Computed values

crystal  space group  system  functional  remark  result
TaMo₃S₆Te₂  Cm  -  HISS  -  computed band gap 0.0 eV
Zr₃C₂Sn MAX phase  -  neutral zirconium vacancy (3-fold site), 36-atom simulation cell, with respect to the elemental phases  PBEsol  -  formation energy 5.3 eV
TiTaCo₂Al₄  Pmm2  -  PBEsol  -  density of states within about 0.4 eV of the Fermi level 0.534 states/eV per atom
Zr3Ni  Cmcm  Cu substituting for Ni, 1 in 6  BEEF-vdW  doubtful: it includes the strain energy of another functional's geometry  substitution energy 0.8 eV
Rb3AsS4  I-43m  -  r2SCAN  -  electron effective mass 0.89 electron masses
Ba₃ZrFe₂O₉  P-3m1  calcium substituting for barium (site 2 of 2), 1 out of 9  WC  -  net spin moment of the cell 24 μB
LaPtO₄  P-1  -  PBEsol  -  density of states within about 0.4 eV of the Fermi level 0.524 states/eV per atom
Li₃Ba₂TaN₄  C2/c  -  r2SCAN  -  electron effective mass 0.96 electron masses
Cu₃SiTe₄  I-42m  neutral tellurium vacancy, 32-site supercell  HSE06  -  density of states within about 0.4 eV of the Fermi level 0.330 states/eV per atom
La2Pt3Zn4In  P-4m2  -  r2SCAN  -  lattice constant a 4.172 Å; lattice constant c 11.46 Å
(100)-oriented PrAgSb₂ surface  P4/nmm  4.3 Å slab  MS-PBEl  -  magnetic moment 0.6 μB per atom
(10-10)-oriented TiSiO₄ surface  P6₃mc  4.8 Å slab  mTASK  -  ionization energy 6.5 eV